Calculated properties

crystal  space group  case  theory  remark  surface energy [J/m^2]  expt.
PbNb2O6  C2/c  (110) surface  r2SCAN meta-GGA  -  0.67  -
Sr4Ga8Ge15  I-42m  (321) surface  r2SCAN+rVV10  may be polar  1.07  -
(11-20)-oriented rhombohedral Pb4Zr3TiO12 surface  R3m  -  r2SCAN meta-GGA  -  1.08  -
(100)-oriented monoclinic SmAcBe2O5 surface  C2  -  r2SCAN meta-GGA  -  1.19  -
ScCr(BO3)2  R-3  (2-1-16) surface  r2SCAN+U  -  1.35  -
(0001)-oriented trigonal CaLaSiI3 surface  P-3m1  -  r2SCAN meta-GGA  -  0.02  -
(0001)-oriented hexagonal Y3InN2 surface  P63/mmc  -  r2SCAN meta-GGA  -  1.48  -
(110)-oriented orthorhombic CaCoO3 surface  Pnma  -  r2SCAN meta-GGA  -  1.04  -
(0001)-oriented rhombohedral MgBe3B2N2 surface  R3m  -  r2SCAN meta-GGA  -  1.64  -
YMg2Si2  P4/mmm  (111) surface  r2SCAN meta-GGA  -  0.94  -
(110)-oriented tetragonal Ba2AuO4 surface  I4/mmm  -  r2SCAN meta-GGA  -  0.62  -
(110)-oriented tetragonal AgHgCdInS4 surface  I-4  -  r2SCAN+rVV10  -  0.53  -
(301)-oriented tetragonal RbAgH3 surface  I4/mmm  -  r2SCAN+rVV10  -  0.38  -
NaGeNbO5  Cc  (20-1) surface  r2SCAN+rVV10  -  1.09  -
(21-30)-oriented hexagonal Mg2Zn3Ga surface  P63/mmc  -  r2SCAN meta-GGA  -  0.88  -
(20-21)-oriented trigonal Au3BS3 surface  P-3m1  -  r2SCAN+rVV10  -  0.19  -
WBe2  I4/mmm  (110) surface  r2SCAN meta-GGA  -  2.43  -
(10-11)-oriented rhombohedral LaFe6Pt2InSb24 surface  R-3  spin-unpolarized  r2SCAN meta-GGA  may be polar  0.85  -
(031)-oriented orthorhombic NaZnSnSb surface  P212121  -  r2SCAN meta-GGA  perhaps lowered by a distortion  0.47  -
Zr5IrSb3  P63/mcm  (11-20) surface  r2SCAN meta-GGA  -  1.27  -
(102)-oriented orthorhombic RbKPt surface  Pnma  -  r2SCAN+rVV10  -  0.39  -
HfTa3Ir4Sn4  P-43m  (221) surface  r2SCAN meta-GGA  -  2.11  -
(310)-oriented cubic PaFeSb surface  F-43m  -  r2SCAN meta-GGA  -  1.00  -
PdBe5  F-43m  (100) surface  r2SCAN meta-GGA  -  2.50  -
(110)-oriented orthorhombic ReRuB surface  Cmmm  -  r2SCAN meta-GGA  perhaps lowered by a distortion  1.07  -
K4ZnOS2  P21/c  (11-2) surface  r2SCAN meta-GGA  -  0.27  -
(105)-oriented tetragonal Au2InGaTe4 surface  I-4  -  r2SCAN meta-GGA  -  0.19  -
(031)-oriented orthorhombic AgC4N3 surface  Ima2  -  r2SCAN+rVV10  perhaps lowered by a distortion  0.38  -
(10-1)-oriented triclinic K5CuO4 surface  P-1  -  r2SCAN+U  -  0.35  -
low cristobalite (SiO2)  -  (001) face  r2SCAN meta-GGA  -  2.21  SiO2 (phase not stated): mean surface energy = 0.307 J/m² (silica)
(111)-oriented cubic LuHf3Pt4Sn4 surface  P-43m  -  r2SCAN meta-GGA  -  1.64  -
RbSnBi  Pnma  (102) surface  r2SCAN meta-GGA  -  0.16  -